Simulation summary

r2SCAN gives Na on Sr's site in tetragonal SrTiO3 (I4/mcm) (charge -1) (remark: such values missed their lab check) an initial-state EB(defective) − EB(pristine) for O 1s, averaged over 6 atoms 2.7 Å from the defect center of 0.04 eV and an initial-state EB(defective) − EB(pristine) for O 1s, averaged over 6 atoms 2.9 Å from the defect center of 0.04 eV.
ωB97M-V//ωB97X-D3(BJ) gives the homogeneous gas-phase protolytic reaction between MoOCl4 and CH3CH2OH producing MoO(CH3CH2O)Cl3 and HCl (remark: this method missed its lab check on transition metals' reaction enthalpies) an enthalpy change from reactants to products at 298 K of -44.6 kJ mol⁻¹, a ΔrG(100 °C, 1 bar) of -37.1 kJ mol⁻¹, a ΔrG(200 °C, 1 bar) of -34.8 kJ mol⁻¹, a ΔrG(300 °C, 1 bar) of -32.5 kJ mol⁻¹ and a ΔrG(400 °C, 1 bar) of -30.2 kJ mol⁻¹.
PBE0-D3(BJ)/SMD//B3LYP-D4 predicts that OH⁻ cleavage of the Si-O bond in Si(OSiH3)(OH)2-OH, a cluster model of SiO2, in aqueous solution (3 added explicit waters, c(etchant) = 1 mol/L, along the associative path) (remark: this method missed its lab check) has an activation free energy at 25 °C (largest rise from the reactants or any earlier minimum) of 62.3 kJ mol⁻¹ and a log10 of the pseudo-first-order Eyring rate constant per bond in s⁻¹ at 25 °C and 1 mol/L etchant of 1.9.
HSE06-D3(BJ)//r2SCAN+rVV10 gives the reaction O-H* + SiMe4 → O-SiMe3* + CH4 (first ligand exchange) on OH-covered a-SiO2 with 4.1 OH sites per nm² (cell area 1.45 nm²) (remark: r2SCAN+rVV10 missed its lab check on barriers; one patch of a glass that a learned potential made; the reference surface relaxed to a lower form) an intrinsic activation energy (adsorbed state to transition state) of 1.71 eV, a relative energy of the TS (separated reactants = 0) of 0.99 eV, an E(TS) − E(adsorbed products) of 2.78 eV and an overall Ea (max. rise from any state to a later state, incl. desorption) of 1.71 eV.
ωB97M-V/SMD//B3LYP-D4 gives the aqueous oxidation of the Ge-Si bond of Ge(SiH3)2(OH)-SiH3 (a cluster model of SiGe) by H2O2 with HF (3 further explicit waters, etchant at 1 mol/L, its parts already together, multistep oxidation) (remark: this method missed its lab check) an electronic energy of the pre-reaction complex with respect to the separated reactants of -37.7 kJ mol⁻¹, an electronic energy of transition state 1 (silicon–fluorine bond formation) referenced to the infinitely separated reactants of 7.9 kJ mol⁻¹, an electronic energy of the first intermediate relative to the separated reactants (with the bond whole) of -24.5 kJ/mol, an electronic energy of the second saddle point (Ge-Si breaking) relative to the separated-reactant asymptote of -1.3 kJ mol⁻¹, an electronic energy of the second intermediate relative to the separated reactants (with the bond broken and nothing in its place) of -36.1 kJ/mol and an electronic energy of the third transition state relative to the separated reactants (Ge-O forms, O-O breaks and 3 H transfers) of 18.8 kJ/mol.
r2SCAN gives Ru substituting for Al at the Σ5 (210)[001] symmetric tilt grain boundary in NiAl with the CsCl structure (segregation site: most open Al, boundary area per solute atom = 0.73 nm²) (remark: not checked against measurements) a ΔE_seg from a substitutional site in bulk NiAl (negative = attractive) of -0.79 eV.
r2SCAN on r2SCAN+rVV10 geometries predicts that a free-standing (111) film of 6 cation layers cut from polar orthorhombic (Pca21) HfO2 (polar axis c, with 1 × (OH⁻ added on the positive face and H⁺ added on the negative face), doped with 1 Ti for Hf per 45 Å² cell, dopants in the outermost cation layer at the polarization's negative face) (remark: not checked against measurements) has an E_sol vs. TiO2 (rutile, consumed) and HfO2 (monoclinic, released) of 0.108 eV per Ti.
LAK on r2SCAN geometries predicts that SiGe (F-43m) with 6.25% of the Ge atoms replaced by Mn (1.5×10²¹ cm⁻³) (ordered alloy, periodic dopants in charge state q = 0, undoped lattice parameters from r2SCAN, w/o SOC) (remark: not checked against measurements; its carriers are neither clearly free nor bound) has an undoped-host L-valley offset EL − Ec of 0.451 eV.
PBEsol + Kubo-Greenwood gives amorphous Ni36Al24N40 (a-Ni36Al24N40) (melt-quenched, parallel starting moments, static atoms, Mott two-current combination) (remark: this method missed its lab check on glasses; spin mixing could raise it; the true value may be far higher, owing to localization; functionals differ widely on it; some light atoms bonded to each other; its elements have begun to separate, so it may depend on the cell's size; not fully relaxed; a learned potential made the glass) a residual (temperature-independent) part of the resistivity of 477 μΩ·cm.
r2SCAN + T-matrix predicts that Sc on Sn's site in rutile SnO2 (P42/mnm) (charge -1) (remark: not checked against measurements; the defect's scattering is probably a little low; a charged defect's resonance can depend on the cell's size) has a lowest resonance frequency in phonon scattering from the phase shifts, including broad resonances of 4.2 THz.
r2SCAN+rVV10 predicts that layered hexagonal (held flat) AlN with Nd on 4.17% of the cation sites (stress-free, one quasi-random Al46Nd2N48 cell) has an ECN of Al of 4.5, a mean interatomic distance from Al to its bonded neighbors of 1.949 Å, an ECN of Nd of 4.9, a mean interatomic distance from Nd to its bonded neighbors of 2.254 Å, an ECN of N of 4.4 and a mean interatomic distance from N to its bonded neighbors of 1.952 Å.
HSE06 gives Au replacing Hf in ZrHfO4 (P21, no. 4) (chemically ordered alloy) a free-to-bound emission linewidth at room temperature (hole capture in charge state -2) of 0.71 eV.
finite-field PBEsol gives those unreacted Ge-H bonds that were held in place (4 per cell) around the step O-H* + Hf(NEtMe)4 → O-Hf(NEtMe)3* + HNEtMe on Ge(100)-(2×1):H,OH (one of each per dimer, OH at the same end of every dimer in a row) (1.3 nm² surface cell) (remark: not checked against measurements; the product may have lower forms; each bond is taken as a local mode) a total IR intensity of their stretching modes after the reaction step (electric field normal to the surface) of 55 km/mol.
PBEsol predicts that the band of the umbrella of CH3 bonded to three Mo (mixed with the antisymmetric deformation of CH3 bonded to three Mo; one mode per cell) at the reacting site after the step GaMe3 → GaMe2* + Me* on bare Mo(110) (1.1 nm² cell) (remark: such values missed their lab check in r2SCAN+rVV10; the product may have lower forms) has a ν̃_harm of 1174 cm-1.
r2SCAN+rVV10//rev-vdW-DF2 gives RuH2(PF3)2 adsorbed on the Al/Ru-terminated RuAl(110) surface (remark: the same calculation in rev-vdW-DF2 missed its lab check; a bond is so stretched that an adsorbate may be little more than its pieces; a ligand is bound by another atom than usual; the slab's lower magnetic state isn't used) a formation energy taking Ru(s), HF(g), PH3(g) and H2(g) as the reference states of -6.40 eV.
optB86b-vdW on r2SCAN geometries gives vacancy-mediated Co diffusion in Mo3Si (Pm-3n, no. 223) (substitutional on the Mo site, paired with V_Mo) a local magnetic moment on Co in the most stable configuration of 0 μB.
LDA on r2SCAN+rVV10 geometries gives a shorted metal-ferroelectric-metal structure of Pca2_1 HfO2(001) with W(110) as top and bottom electrodes (8 cation planes thick, bcc W strained to fit the film, abrupt single-domain model, polarization counted from cubic fluorite, with 1/2 N added for each outermost cation at its top interface, polarized toward the top interface) (remark: not checked against measurements; includes any change in the interface's reconstruction) an energy relative to the stoichiometric interface (N2 reference at 0 K, uncorrected) of -2.45 eV per N added.
r2SCAN+rVV10 gives a free-standing (001) film of 6 cation layers cut from antipolar orthorhombic (Pbca) HfO2 (indexed on a 10.0 × 5.2 × 5.0 Å cell, at -1.5% biaxial strain, bare) (remark: not checked against measurements; it may have no barrier to the lower form; only metastable) a σ_surf along the 5.14 Å cell vector (tension-positive convention) of -0.71 N/m, a τ⊥ (surface stress normal to the 5.14 Å cell edge, tension positive) of 2.41 N/m and an absolute shear surface stress along the 5.14 Å lattice vector of 0.01 N/m.
harmonic transition-state theory on optB88-vdW//rev-vdW-DF2 predicts that the reaction SiHI3* → SiHI2* + I* on Sc/Si-terminated ScSi(010) (axes c < a < b) (remark: the same calculation in rev-vdW-DF2 missed its lab check on barriers; it probably has a faster way to split; no saddle, as the path falls straight to the products; a reactant or product has no intact minimum) has a log10 of the site-normalized backward rate constant in s⁻¹ at unit coverages, 300 °C of 9.1.
r2SCAN with semicore states gives an O atom (bonded to 2 In and 1 Ga at 1.86 to 2.15 Å) in indium gallium oxide (amorphous, 2 In per 1 Ga) (quenched, defect-free, sample ID 3) (remark: such values missed their lab check; a learned potential made the glass) a ¹⁷O NMR quadrupolar coupling parameter C_Q of 6.17 MHz.
r2SCAN+rVV10 predicts that the reaction Ga* + F* + iPrOH(g) → Ga(OiPr)* + HF(g) at a top Ga atom (originally bonded to 5 F) on GaF3(01-12) slab at its fivefold-coordinated site (2.01 nm² supercell) (remark: not checked against measurements) has a reaction energy ΔE for taking up the ligand of -0.31 eV.
PW6B95-D3(BJ)//ωB97X-D3(BJ) gives the reactant complex of the gas-phase abstraction Ni(tmeda)Cl2 + O → Ni(CH3N(CH3)CH2CHN(CH3)CH3)Cl2 + OH (triplet; tmeda: tetramethylethylenediamine) (remark: not checked against measurements) an enthalpy change from the free reactants at 298 K of -80.7 kJ mol⁻¹.
r2SCAN on HSE06 geometries gives a H interstitial defect adjacent to a N vacancy in zinc-blende BN (charge +1, spin 1/2, about C3v symmetry, nucleus: N with 4 B at 1.54 to 1.56 Å, 2.21 Å from the atom with the most spin, mean of 3 alike) (remark: in a test radical the isotropic part was over 25% off the all-electron value) a ¹⁴N isotropic hyperfine coupling constant of 4.82 MHz and a dipolar hyperfine coupling T of ¹⁴N (A∥ = A_iso + 2T) of 1.03 MHz.
RPBE on r2SCAN geometries predicts that Na on Nb's site in Nb (Im-3m) (remark: not checked against measurements) has a Na defect formation energy (reference: elemental bulk Na) of 2.95 eV.
harmonic transition-state theory on optB88-vdW//rev-vdW-DF2 predicts that the reaction NH3* + F* → NH2* + HF* on Al-terminated Ni2Al3(10-11) (remark: the same calculation in rev-vdW-DF2 missed its lab check on barriers; a lower minimum lies just before the saddle) has a log10 of the forward reaction rate per site in s⁻¹ at unit coverages and 200 °C of -3.5, a log10 of the forward reaction rate per site in s⁻¹ at unit coverages and 300 °C of -0.8 and a log10 of the forward reaction rate per site in s⁻¹ at unit coverages and 400 °C of 1.1.
DD-r2SCAN predicts that Ti on Al's site in rhombohedral LaAlO3 (R-3c) (net spin 0 μB at charge +1 and 1 μB at charge 0) has a trap level Et − Ev (+1/0) of 4.40 eV and a trap depth Ec − Et (+1/0) of 1.85 eV.
HSE06 gives near-interface As_Ga in the Al2O3/As-terminated In0.5Ga0.5As(001) system (5.5 Å below the upper Al2O3/As-terminated In0.5Ga0.5As(001) interface (interface 1), in the In0.5Ga0.5As) (remark: one site in one model; this method missed its lab check) a thermodynamic charge-state transition energy (+2/+1) from the valence band top of In0.5Ga0.5As of 0.08 eV and a thermodynamic charge-state transition energy (+1/0) from the valence band top of In0.5Ga0.5As of 0.23 eV.
r2SCAN ΔSCF on r2SCAN+rVV10 geometries gives a surface Cu atom (bonded to 7 Cu, and to N of the adsorbate; 0.1 Å above the adsorbate-free surface's top heavy atom; one of 4 alike) beside the adsorbed product of the step N2H4 → NH2* + NH2* (N2H4 dissociates at its N-N bond) on uncovered (110) face of copper (adsorbate coverage of 0.93 per nm²) (remark: the product may have lower forms) a Cu 2p3/2 core-level binding energy (CLBE, Fermi-level reference, aligned to one measured peak) of 932.30 eV, a Cu 2p3/2 core-level shift with respect to the substrate line of -0.51 eV, an initial-state term of ΔEB(Cu 2p3/2) relative to the substrate line of -0.44 eV and a core-hole screening contribution to the Cu 2p3/2 BE shift relative to the substrate signal of -0.07 eV.
optB86b-vdW on r2SCAN geometries predicts that dissolved Mo in Hf (P63/mmc, no. 194) (remark: the same calculation in r2SCAN missed its lab check on differences between solutes) has an equilibrium activation energy for diffusion by the vacancy mechanism, relative to its most stable site of 2.81 eV.
r2SCAN+rVV10 on rev-vdW-DF2 geometries predicts that an ordered monolayer of the phosphonic acid C11H26NO3P (R-PO(OH)2 → RPO3H* + ½ H2, R = 11-aminoundecyl) on clean Au(111) single-crystal surface (remark: not checked against measurements; without the herringbone reconstruction; a small difference, which magnifies errors) has a ΔE per added molecule (3.43 → 3.92 molecules/nm², ΔE < 0 favorable) of -1.6 eV and a ΔE per added molecule (3.92 → 4.58 molecules/nm², ΔE < 0 favorable) of -2.1 eV.
r2SCAN+rVV10 + spin-orbit coupling gives Co on W's site beside an adatom of H in free-standing monolayer 2H-WSe2 (remark: such values missed their lab check) a trap level Et − Ev (-1/-2) of 1.78 eV, a trap depth Ec − Et (-1/-2) of -0.37 eV and a (-1/-2) charge transition level relative to the vacuum level of -3.31 eV.
PBEsol ΔSCF on r2SCAN+rVV10 geometries gives a C atom (bonded to 3 H and In; one of 3 alike) of intact adsorbed InMe3 on hydroxylated MgO(111), with 13.1 bridging OH per nm² (coverage 1.09 per nm²) (remark: not checked against measurements) a C 1s core-level shift relative to C bonded to 3 H and In in gas-phase InMe3 of -2.47 eV.